Computed values

Within r²SCAN+rVV10, the α-PbO2-type polymorph of TiO2 with 1 Sc-for-Ti and 1 Cl-for-O substitutions in 16 f.u. (lowest-energy configuration found, zero stress, space group P1) (remark: not checked against measurements; the α-PbO2-type cell's phonons weren't tested) is found to have a shortest lattice constant of 4.598 Å, a middle lattice constant of 4.932 Å, a longest lattice constant of 5.553 Å, a volume per formula unit of 31.47 Å³ and a largest displacement from an ideal site of 0.40 Å.